MACE-MPA-0 (machine-learned potential) gives monoclinic Ni3Sn4 in C2/m (-1.5% uniaxial strain along [001]) a strain energy E_s of 1.466 meV atom⁻¹ and a σ (uniaxial, tension positive) of -1.747 GPa. r2SCAN meta-GGA gives VCuI2F in C2/m (remark: doubtful: differences from other cells or methods may come from unequal k-meshes, smearings or other settings) a maximum local spin moment of 2.077 μB. DFT (PBE) gives tetragonal BaMo2O6Sr in P4/mmm (-2.4% biaxial strain in the (001) plane) a density of states within about 0.2 eV of the Fermi energy of 0.367 states/eV per atom and a mean in-plane stress σ_∥ (positive = tensile) of -10.45 GPa. DFT (PBEsol) predicts that LuNbO4 in P-4m2 has a calculated lowest direct band-gap energy E_dir of 1.945 eV. PBE+D4 predicts that orthorhombic CdO4Zn3 in Amm2 (remark: without LO-TO splitting) has an ω_max(Γ) of 567 cm⁻¹. r2SCAN meta-GGA gives orthorhombic NiPdZn2 in Pmmm (+3.6% shear strain between [100] and [001]) a density of states within about 0.2 eV of the Fermi energy of 0.268 states/eV per atom, an average Fermi velocity of 8.087 10⁵ m/s, a strain energy E_s of 3.180 meV atom⁻¹ and a shear stress τ of 2.383 GPa. r2SCAN meta-GGA gives Hf4Ni7Ge6 in Im-3m (+1.5% biaxial strain in the (001) plane) a volume per atom of 14 Å^3/atom. DFT (PBEsol) gives rhombohedral Co3Cu4 in R-3m (+2% biaxial strain in the (0001) plane) a volume per atom of 11 Å^3/atom.